We ran r2SCAN on Nd3CuSiS7 (P63) and found that its V/N is 21.7 Å³/atom.